monoclinic CoGe (space group C2/m), (100) surface, 11.6 Å film | DFT-PBE | surface energy per unit area: 1.68 J m⁻²
(110)-oriented chalcopyrite AgGaSe₂ surface, t_film = 6.4 Å | DFT-PBEsol | surface energy per unit area: 0.38 J m⁻²
(112̄0)-oriented ScVNO surface (space group R3m), t_film = 4.5 Å | DFT-PBE (remark: doubtful: it includes the strain energy of another functional's geometry) | surface energy per unit area: 2.04 J m⁻²
(001)-oriented AuCuSn₂ surface (space group Pnnm), t_film = 8.8 Å | DFT-PBE | surface energy per unit area: 0.68 J m⁻²
(010)-oriented PtNiSi₂ surface (space group Pmc2₁), t_film = 17.3 Å | AM05 (remark: doubtful: it includes the strain energy of another functional's geometry) | surface energy per unit area: 2.43 J m⁻²
(100)-oriented LaRhGe₃ surface (space group I4mm), t_film = 8.9 Å | PET-OMAD-S (machine-learned potential) | surface energy per unit area: 0.95 J m⁻²
TaNbAsP (space group Imm2), (010) surface, 6.8 Å film | RPBE (remark: doubtful: it includes the strain energy of another functional's geometry) | surface energy per unit area: 2.19 J m⁻²
(100)-oriented beta-Ga₂O₃ surface, t_film = 11.9 Å | DFT-PBE (remark: doubtful: it includes the strain energy of another functional's geometry) | surface energy per unit area: 0.42 J m⁻²
(112̄0)-oriented MoSi₃C₄ surface (space group P3m1), t_film = 4.7 Å | vdW-DF-C09 (remark: doubtful: it includes the strain energy of another functional's geometry) | surface energy per unit area: 2.81 J m⁻²
(110)-oriented VRuSi surface (space group F4̄3m), t_film = 4.0 Å | DFT-PBEsol | surface energy per unit area: 2.16 J m⁻²
WMo2 (space group P-3m1), (10-10) surface, 15.3 Å film | DFT (LDA) | surface energy per unit area: 3.46 J m⁻²
FeCo5 (space group P-6m2), (11-20) surface, 4.9 Å film | DFT-PBEsol | surface energy per unit area: 2.86 J m⁻²
(112̄0)-oriented AuAgIn surface (space group R3m), t_film = 4.7 Å | DFT (LDA) | surface energy per unit area: 1.17 J m⁻²
(001)-oriented pseudobrookite MgTi₂O₅ surface, t_film = 5.0 Å | rigid-ion Morse (force field) | surface energy per unit area: 1.44 J m⁻²
(112̄0)-oriented Al₂AsSb surface (space group P3m1), t_film = 12.5 Å | DFT-r2SCAN | surface energy per unit area: 0.58 J m⁻²
(010)-oriented BaSr surface (space group Cmmm), t_film = 13.4 Å | revPBE+D3(BJ) (remark: doubtful: it includes the strain energy of another functional's geometry) | surface energy per unit area: 0.46 J m⁻²
(100)-oriented MgZn₂Te₃ surface (space group Imm2), t_film = 6.5 Å | DFT (LDA) (remark: doubtful: it includes the strain energy of another functional's geometry) | surface energy per unit area: 0.43 J m⁻²
(112̄0)-oriented CdHgSe₂ surface (space group P3m1), t_film = 4.3 Å | PET-OMAD-S (machine-learned potential) | surface energy per unit area: 0.21 J m⁻²
(100)-oriented PdNiGe₂ surface (space group Pmn2₁), t_film = 7.1 Å | DFT-PBEsol (remark: doubtful: it includes the strain energy of another functional's geometry) | surface energy per unit area: 1.44 J m⁻²
(112̄0)-oriented CdZnS₂ surface (space group P3m1), t_film = 6.0 Å | PET-MAD-S 1.6 (machine-learned potential) | surface energy per unit area: 0.44 J m⁻²
NiCr2Te4 (space group C2/m), (001) surface, 17.9 Å film | MACE-MPA-0 (machine-learned potential) | surface energy per unit area: 0.80 J m⁻²
Heusler Ni2MnSn (space group Fm-3m), (110) surface, 8.4 Å film | CHGNet 0.3.0 (machine-learned potential) | surface energy per unit area: 0.67 J m⁻²
(010)-oriented CoPtNiAl₃ surface (space group Amm2), t_film = 8.2 Å | DFT-PBEsol | surface energy per unit area: 1.65 J m⁻²
(001)-oriented RhSi surface (space group P2₁/c), t_film = 10.2 Å | DFT-PBEsol (remark: doubtful: it includes the strain energy of another functional's geometry) | surface energy per unit area: 1.72 J m⁻²